DFT results

* Sc2SnS4 in #227, start: r²SCAN, carriers: holes: G₀W₀@r2SCAN minimum directional hole effective mass (G₀W₀) 0.79 m_0, maximum directional hole effective mass (G₀W₀) 0.79 m_0, assured hole density-of-states effective mass (G0W0) 4.92 m_0, G0W0 Fermi surface complexity factor for holes 15.4, assured Nv*K* for holes from single-shot GW 15.4
* BiMgCdAlTe2 in #156, start: r²SCAN, carriers: holes: G₀W₀@r2SCAN minimum directional hole effective mass (G₀W₀) 0.09 m_0, maximum directional hole effective mass (G₀W₀) 11.55 m_0, assured hole density-of-states effective mass (G0W0) 0.32 m_0, G0W0 Fermi surface complexity factor for holes 3.5, assured Nv*K* for holes from single-shot GW 3.5
* Ga7AlSb4As4 in #111, start: r²SCAN, carriers: holes: G₀W₀@r2SCAN minimum directional hole effective mass (G₀W₀) 0.20 m_0, maximum directional hole effective mass (G₀W₀) 0.43 m_0, assured hole density-of-states effective mass (G0W0) 0.22 m_0, G0W0 Fermi surface complexity factor for holes 0.9, assured Nv*K* for holes from single-shot GW 0.9
* Ca2SiTeO7 in #74, start: r²SCAN, carriers: holes: G₀W₀@r2SCAN minimum directional hole effective mass (G₀W₀) 0.96 m_0, maximum directional hole effective mass (G₀W₀) 10.01 m_0, assured hole density-of-states effective mass (G0W0) 3.69 m_0, G0W0 Fermi surface complexity factor for holes 2.7, assured Nv*K* for holes from single-shot GW 2.7
* Ca3MgGe2Te2O14 in C2/m, start: r²SCAN, carriers: holes: G₀W₀@r2SCAN minimum directional hole effective mass (G₀W₀) 1.01 m_0, maximum directional hole effective mass (G₀W₀) 5.20 m_0, assured hole density-of-states effective mass (G0W0) 2.50 m_0, G0W0 Fermi surface complexity factor for holes 2.2, assured Nv*K* for holes from single-shot GW 2.1
* Ga2SnTe in I-42d, start: r²SCAN, carriers: holes: G₀W₀@r2SCAN minimum directional hole effective mass (G₀W₀) 0.37 m_0, maximum directional hole effective mass (G₀W₀) 0.38 m_0, assured hole density-of-states effective mass (G0W0) 0.50 m_0, G0W0 Fermi surface complexity factor for holes 1.6, assured Nv*K* for holes from single-shot GW 1.6